First-principles data

| Compound | System | Theory | Remark | Initial-state O 1s binding-energy shift (relative to its element's mean in the defect-free film) [eV] | Initial-state O 1s binding-energy shift (relative to the same atom without the defect) [eV] |
|---|---|---|---|---|---|
| low-density a-InGaZnO4 (ρ = 5.24 g/cm³) | O atom (bonded to 2 In and 2 Zn; 3.82 Å from the defect) at interstitial H (charge -1; as H on metal; nearest metals Ga at 1.6 Å, Ga at 1.8 Å, Ga at 2.6 Å, Zn at 2.7 Å and Zn at 3.4 Å) | r²SCAN | not checked against measurements; a learned potential made the glass; usually not the lowest form at this charge; without the cell's charged background, about 0.2 eV higher per unit of positive charge; with the core hole its sign may differ | 0.17 | -0.14 |